Computed values

formula & theory & Ti-O distance in the transition state (breaking bond) [Å] & magnitude of the transition state's imaginary frequency (rigid slab) [cm-1] & net Bader charge on the adsorbate in the transition state [e] & zero-point correction to the forward barrier [eV] \\
\hline
reaction Ti(CH3CH(CH3)O)3(NH)* → Ti(CH3CH(CH3)O)2(NH)* + CH3CH(CH3)O* on N/Ti-terminated TiN(100) & rev-vdW-DF2 & 3.54 & 56 & -1.20 & -0.01 \\